{"formula": "CuIn4MnSe8", "sg": "R3m, no. 160", "case": "neutral In vacancy (6-fold site), 28-atom cell", "xc": "HSE", "net spin magnetic moment per cell [μB]": 5, "largest local magnetic moment (spin contribution) [μB]": 3.959}
{"formula": "AgAlTe2", "sg": "I-42d", "case": "W substituting for Al, 1 in 8", "xc": "GGA-PBEsol", "net spin magnetic moment per cell [μB]": 1, "largest local magnetic moment (spin contribution) [μB]": 0.609}
{"formula": "orthorhombic PZO", "case": "Ag-on-Pb substitution (8-fold site), 1 in 8", "xc": "r2SCAN+rVV10", "net spin magnetic moment per cell [μB]": 1, "largest local magnetic moment (spin contribution) [μB]": 0.161}
{"formula": "RaHfO3", "sg": "Pm-3m, no. 221", "case": "neutral interstitial O, 35-atom cell", "xc": "GGA-PBEsol", "net spin magnetic moment per cell [μB]": 2, "largest local magnetic moment (spin contribution) [μB]": 0.980}
{"formula": "MgCd2ZnSe4", "sg": "P3m1, no. 156", "case": "P-on-Se substitution (next to 3 Mg and 1 Zn), 1 in 16", "xc": "GGA-PBEsol", "remark": "doubtful: the moment doesn't fit the electron count, so bands are partly filled on this k-mesh", "net spin magnetic moment per cell [μB]": 0.679, "largest local magnetic moment (spin contribution) [μB]": 0.165}
{"formula": "Ba6ZrS8", "sg": "Fm-3m, no. 225", "case": "As-on-S substitution (5-fold site), 1 in 16", "xc": "mBEEF", "net spin magnetic moment per cell [μB]": 1.002, "largest local magnetic moment (spin contribution) [μB]": 0.352}
{"formula": "Ag2RuBr6", "case": "neutral Ag vacancy in a sheet, 36-atom cell", "xc": "HSE12s", "net spin magnetic moment per cell [μB]": 9, "largest local magnetic moment (spin contribution) [μB]": 1.661}
{"formula": "magnesium metasilicate post-perovskite", "case": "Re-on-Mg substitution, 25% Re", "xc": "TASK", "net spin magnetic moment per cell [μB]": 1, "largest local magnetic moment (spin contribution) [μB]": 0.806}
{"formula": "hexagonal Gd2O3", "sg": "P-3m1", "case": "Se substituting for O (4-fold site), 1 in 18", "xc": "GGA-PBEsol", "net spin magnetic moment per cell [μB]": 84, "largest local magnetic moment (spin contribution) [μB]": 6.864}
{"formula": "Ni3Se4O10Cl2", "sg": "C2/m", "case": "Fe substituting for Ni (site 1 of 2), 11.1% Fe", "xc": "r2SCAN+rVV10", "remark": "not the ground state", "net spin magnetic moment per cell [μB]": 20, "largest local magnetic moment (spin contribution) [μB]": 3.557}
{"formula": "Na3InP2O8", "sg": "C2/m", "case": "N substituting for O (site 3 of 3), 1 in 24", "xc": "r²SCAN", "net spin magnetic moment per cell [μB]": 1, "largest local magnetic moment (spin contribution) [μB]": 0.557}
{"formula": "AcScO3", "sg": "Imma, no. 74", "case": "Sr-on-Ac substitution, 1 in 8", "xc": "r²SCAN", "remark": "doubtful: the moment doesn't fit the electron count, so bands are partly filled on this k-mesh", "net spin magnetic moment per cell [μB]": 0.856, "largest local magnetic moment (spin contribution) [μB]": 0.064}
{"formula": "AlPSiS", "case": "neutral S-on-P antisite defect in a sheet, 48-atom cell", "xc": "vdW-DF-cx", "remark": "doubtful: the cell's symmetry or starting geometry may have kept it from a lower structure", "net spin magnetic moment per cell [μB]": 0.500, "largest local magnetic moment (spin contribution) [μB]": 0.029}
{"formula": "K2S2O5", "sg": "P21/m", "case": "neutral K vacancy (site 2 of 2), 36-atom cell", "xc": "r²SCAN", "net spin magnetic moment per cell [μB]": 1, "largest local magnetic moment (spin contribution) [μB]": 0.062}
{"formula": "chalcopyrite magnesium silicon phosphide", "case": "Rh-on-Si substitution, 1 in 10", "xc": "r²SCAN", "net spin magnetic moment per cell [μB]": 0.999, "largest local magnetic moment (spin contribution) [μB]": 0.336}
{"formula": "Rb3PoH", "sg": "R-3m, no. 166", "case": "neutral interstitial Rb, 35-atom cell", "xc": "DFT-LDA", "remark": "doubtful", "net spin magnetic moment per cell [μB]": 0.250, "largest local magnetic moment (spin contribution) [μB]": 0.065}
{"formula": "cubic thallium manganese chloride", "case": "neutral Tl vacancy, 30-atom cell", "xc": "r²SCAN", "remark": "doubtful", "net spin magnetic moment per cell [μB]": 0.007, "largest local magnetic moment (spin contribution) [μB]": 4.462}
{"formula": "Ba2MgH6", "sg": "Fm-3m, no. 225", "case": "Sb-on-Mg substitution, 1 in 8", "xc": "r2SCAN+D3(BJ)-ATM", "net spin magnetic moment per cell [μB]": 1, "largest local magnetic moment (spin contribution) [μB]": 0.073}
{"formula": "Ra2CaSeO6", "sg": "Fm-3m", "case": "neutral Ra vacancy, 40-atom cell", "xc": "GGA-PBEsol", "net spin magnetic moment per cell [μB]": 1.991, "largest local magnetic moment (spin contribution) [μB]": 0.080}
{"formula": "WNiAl2", "sg": "Fm-3m", "case": "Mn substituting for Ni, 25% Mn", "xc": "r²SCAN", "remark": "doubtful", "net spin magnetic moment per cell [μB]": 5.874}
{"formula": "ordered GeS1.5Se0.5", "sg": "Cm, no. 8", "case": "P-on-S substitution (site 2 of 3), 5.56% P", "xc": "DFT-LDA", "net spin magnetic moment per cell [μB]": 1, "largest local magnetic moment (spin contribution) [μB]": 0.749}
{"formula": "antifluorite lithia", "case": "Si-on-O substitution, 1 in 16", "xc": "HLE16", "net spin magnetic moment per cell [μB]": 2, "largest local magnetic moment (spin contribution) [μB]": 0.622}
{"formula": "RbMnCl2Br", "sg": "I4/mcm, no. 140", "case": "neutral Rb vacancy, 40-atom cell", "xc": "r2SCAN+rVV10", "remark": "doubtful: the moment doesn't fit the electron count, so bands are partly filled on this k-mesh", "net spin magnetic moment per cell [μB]": 0.821, "largest local magnetic moment (spin contribution) [μB]": 4.480}
{"formula": "Hf2WIrO8", "sg": "Cmmm, no. 65", "case": "neutral O vacancy (next to 2 Hf and 1 Ir), 24-atom cell", "xc": "GGA-PBEsol", "net spin magnetic moment per cell [μB]": 0.000, "largest local magnetic moment (spin contribution) [μB]": 0.000}
{"formula": "SrBi2O6", "sg": "P-31m, no. 162", "case": "Ge-on-Bi substitution, 1 in 6", "xc": "CAM-B3LYP", "net spin magnetic moment per cell [μB]": 1, "largest local magnetic moment (spin contribution) [μB]": 0.166}
{"formula": "Rb3MgH5", "sg": "I4/mcm, no. 140", "case": "Au-on-Mg substitution, 1 in 4", "xc": "WC", "net spin magnetic moment per cell [μB]": 1, "largest local magnetic moment (spin contribution) [μB]": 0.289}
{"formula": "MgCd2Hg2S5", "sg": "Imm2, no. 44", "case": "neutral Hg vacancy (site 2 of 2), 30-atom cell", "xc": "r2SCAN+D4", "remark": "doubtful: the moment doesn't fit the electron count, so bands are partly filled on this k-mesh", "net spin magnetic moment per cell [μB]": 1.521, "largest local magnetic moment (spin contribution) [μB]": 0.194}
{"formula": "CsBiNb2O7", "sg": "Pmc21", "case": "N substituting for O (site 4 of 4), 1 in 28", "xc": "GGA-PBEsol", "net spin magnetic moment per cell [μB]": 1, "largest local magnetic moment (spin contribution) [μB]": 0.397}
{"formula": "Ag3TeSe3Br", "sg": "R3m, no. 160", "case": "P-on-Se substitution, 1 in 12", "xc": "rev-vdW-DF2", "net spin magnetic moment per cell [μB]": 0.994, "largest local magnetic moment (spin contribution) [μB]": 0.202}
{"formula": "Al2B5N7", "sg": "Cm, no. 8", "case": "Cd-on-Al substitution, 1 in 6", "xc": "r2SCAN+rVV10", "net spin magnetic moment per cell [μB]": 1, "largest local magnetic moment (spin contribution) [μB]": 0.163}
{"formula": "ordered Mg0.75Cd0.25S", "sg": "P-43m, no. 215", "case": "Ga-on-Cd substitution, 1 in 8", "xc": "r²SCAN", "remark": "doubtful: the moment doesn't fit the electron count, so bands are partly filled on this k-mesh", "net spin magnetic moment per cell [μB]": 0.756, "largest local magnetic moment (spin contribution) [μB]": 0.219}
{"formula": "ZnBi2O4", "sg": "C2/m, no. 12", "case": "Ge-on-Bi substitution, 1 in 8", "xc": "TASK", "net spin magnetic moment per cell [μB]": 1, "largest local magnetic moment (spin contribution) [μB]": 0.404}